First-principles data

With PBE+D3(BJ), we obtain for InGa3Se2S2 (P3m1, No. 156) (6 GPa) a volume change of -11.90 %.
Calculations on In3Al3N2As4 (P3m1, No. 156) (1.5 GPa) with PBEsol yield a volume change of -1.884 %.
Calculations on Fe4Ni (R-3m) (at 6 GPa) with PBE yield a volume change of -9.783 %.
With PBEsol, we obtain for SrSnTi2O6 (P4/mmm) (at 2 GPa) a volume change of -1.022 %.
Calculations on PbCdTe2 (P3m1, No. 156) (1.5 GPa) with LDA yield a volume change of -4.098 %.
With r2SCAN, we obtain for Ba2YCu3O8 (P4/mmm, No. 123) (4 GPa) a volume change of -2.491 %.
Calculations on ordered Al0.25Ga0.75Sb (P3m1, No. 156) (4 GPa) with PBE yield a volume change of -7.222 %.
With PBEsol, we obtain for beta-silicon nitride (4 GPa) a volume change of -1.586 %.
Calculations on TiBiFe2O6 (R3, No. 146) (1.5 GPa) with PBEsol (remark: not the ground state) yield a volume change of -0.963 %.
Calculations on PdReTe4 (P-3m1, No. 164) (6 GPa) with rev-vdW-DF2 yield a volume change of -8.187 %.
Calculations on ZnSiPBi (R3m) (at 2 GPa) with PBE yield a volume change of -3.856 %.
Calculations on PbCd2ZnSe4 (P3m1, No. 156) (1.5 GPa) with PBE yield a volume change of -3.582 %.
Calculations on ordered Si1.5Sn0.5C (P3m1, No. 156) (6 GPa) with rev-vdW-DF2 yield a volume change of -8.647 %.
Calculations on Ba3ZrSn2O9 (P4/mmm, No. 123) (6 GPa) with PBEsol yield a volume change of -3.506 %.
With rev-vdW-DF2, we obtain for SbBP2 (P3m1, No. 156) (4.5 GPa) a volume change of -10.86 %.
With PBEsol, we obtain for rutile GeO2 (P42/mnm) (at 10 GPa) a volume change of -3.911 %.
Calculations on smithsonite (zinc carbonate) (20 GPa) with PBEsol yield a volume change of -11.31 %.
With r2SCAN, we obtain for cesium sodium lanthanum chloride (P4/mmm, No. 123) (4 GPa) a volume change of -12.77 %.
Calculations on PZT 50/50 (P4/mmm, No. 123) (2.5 GPa) with PBEsol yield a volume change of -1.341 %.
Calculations on ilmenite-type lithium niobate (12 GPa) with PBEsol yield a volume change of -10.54 %.
Calculations on Ga4B2N3P3 (P3m1) (at 6 GPa) with rev-vdW-DF2 yield a volume change of -6.643 %.
With r²SCAN+rVV10, we obtain for PbSi4C3Ge2 (R3m, No. 160) (8 GPa) a volume change of -6.756 %.
With PBEsol, we obtain for Al2InGaO6 (R3, No. 146) (2 GPa) a volume change of -0.934 %.
Calculations on TaRuCoAl (P4mm, No. 99) (6 GPa) with PBEsol yield a volume change of -2.495 %.